Crystal, Space group, Case, Functional, Remark, Result
AgAl₃Ge₂Sc₃, P31m, -, r²SCAN, -, lattice parameter a 6.757 angstrom; lattice parameter c 4.086 angstrom
C₃Nb₅W, P3m1, "vanadium-for-W substitution, 1 in 4", r²SCAN, -, lattice parameter a 3.115 angstrom; lattice parameter c 14.74 angstrom; avg. dopant–NN distance (3 neighbors) 2.083 angstrom; relative change in volume per atom -0.388 %
NiAs-type PdTe, -, "Cl-for-Te substitution, 1 in 16", r²SCAN, -, lattice parameter a 4.163 angstrom; lattice parameter c 5.759 angstrom; avg. dopant–NN distance (6 neighbors) 2.899 angstrom; relative change in volume per atom -0.551 %
Cd₃HgS₃Se, Cm, "Ga-for-Hg substitution, 1 in 4", r²SCAN, -, lattice parameter a 15.41 angstrom; b-axis length 4.255 angstrom; lattice parameter c 7.219 angstrom; avg. dopant–NN distance (4 neighbors) 2.360 angstrom; relative change in volume per atom -0.761 %
Cd₂CsRbSb₂, P4mm, "Na-for-Cd substitution, 1 in 8", r²SCAN, -, lattice parameter a 4.962 angstrom; lattice parameter c 8.888 angstrom; avg. dopant–NN distance (4 neighbors) 3.088 angstrom; relative change in volume per atom 0.809 %
As₂K₅Rb, P3m1, -, r²SCAN, -, lattice parameter a 5.816 angstrom; lattice parameter c 10.40 angstrom; ρ 2.348 g/cm3; mean nearest-neighbour (NN) spacing 3.400 angstrom; separation of the closest pair of atoms 3.358 angstrom
AlGa₇Se₄Te₄, P3m1, "Si-for-Ga substitution (site 5 of 7), 1 in 21", r2SCAN+D3(BJ), -, lattice parameter a 3.916 angstrom; lattice parameter c 32.92 angstrom; avg. dopant–NN distance (4 neighbors) 2.539 angstrom; relative change in volume per atom -0.711 %
CaGe₃, -, "(101)-oriented slab, about 13 Å thick", PBEsol, -, lattice parameter a 7.602 angstrom; b-axis length 13.47 angstrom; mean nearest-neighbour (NN) spacing 2.697 angstrom; distance between the outermost atomic planes 11.68 angstrom
AlBeLa₃S₇, P6₃, -, HSE06, -, lattice parameter a 10.16 angstrom; lattice parameter c 5.991 angstrom
Sc₅Se₅Te, P1̄, "Br-for-Se substitution (site 3 of 3), 1 in 15", r²SCAN, -, lattice parameter a 5.560 angstrom; b-axis length 6.761 angstrom; lattice parameter c 7.828 angstrom; avg. dopant–NN distance (5 neighbors) 3.001 angstrom; relative change in volume per atom 0.861 %
Cl₆Cs₂Th, Fm3̄m, -, HSE06, -, lattice parameter a 11.03 angstrom; ρ 3.519 g/cm3; mean nearest-neighbour (NN) spacing 2.948 angstrom; separation of the closest pair of atoms 2.677 angstrom
Cr₂O₇Si₂, C2/m, "Ni-for-Cr substitution, 1 in 6", r²SCAN, not the ground state, lattice parameter a 6.190 angstrom; b-axis length 8.190 angstrom; lattice parameter c 4.617 angstrom; avg. dopant–NN distance (6 neighbors) 2.130 angstrom; relative change in volume per atom -0.469 %
Cu₂GaInSe₄, I4̄2m, "Cd-for-Ga substitution, 1 in 4", r²SCAN, -, lattice parameter a 5.723 angstrom; lattice parameter c 11.46 angstrom; avg. dopant–NN distance (4 neighbors) 2.616 angstrom; relative change in volume per atom 1.417 %
Ga₂InMg₉, P4/mmm, -, r²SCAN, -, lattice parameter a 4.381 angstrom; lattice parameter c 13.01 angstrom
Au₃O₄, P2₁/c, "Pd-for-Au substitution (site 2 of 2), 1 in 12", r²SCAN, -, lattice parameter a 3.940 angstrom; b-axis length 9.022 angstrom; lattice parameter c 5.649 angstrom; avg. dopant–NN distance (4 neighbors) 2.029 angstrom; relative change in volume per atom -1.386 %
S₃Se₇Sn₄V, P3m1, "Sb-for-Sn substitution (site 2 of 4), 1 in 12", rVV10, -, lattice parameter a 3.815 angstrom; lattice parameter c 29.77 angstrom; avg. dopant–NN distance (6 neighbors) 2.791 angstrom; relative change in volume per atom 0.571 %